First-principles data

interstitial H near the interface of SiO2 on Si0.75Ge0.25(110) strained to Si (2.2 Å into the Si0.75Ge0.25 from interface 1, bonded to 2 Si at charge +1, bonded to 1 Si at charge -1) was studied in HSE06 hybrid DFT (remark: one site in one model; this method missed its lab check; includes rebonding), where its defect transition level above the valence band of Si0.75Ge0.25 for charge +1 → 0, without lattice relaxation after the transition equals 1.00 eV, its energy gained by relaxing the defect in charge state 0 from the geometry of charge state +1 equals 0.66 eV, its defect transition level above the valence band of Si0.75Ge0.25 for charge 0 → +1, without lattice relaxation after the transition equals -0.12 eV, its energy gained by relaxing the defect in charge state +1 from the geometry of charge state 0 equals 0.46 eV and its configuration coordinate displacement ΔQ for the +1/0 transition equals 13.1 amu^½ Å.